First-principles data

With r2SCANh, we obtain for ordered In₀.₂₅Ga₀.₅Al₀.₂₅Sb₀.₇₅As₀.₂₅ (space group Amm2) (remark: doubtful: it includes the strain energy of another functional's geometry) a mixing enthalpy with respect to Amm2 InGa₂AlSb₄ and Amm2 InGa₂AlAs₄ of 13.88 meV per atom. Calculations on ordered In₀.₂₅Ga₀.₅Al₀.₂₅Sb₀.₂₅As₀.₇₅ (space group Amm2) with r2SCAN-L yield a mixing enthalpy with respect to Amm2 InGa₂AlSb₄ and Amm2 InGa₂AlAs₄ of 44.56 meV per atom.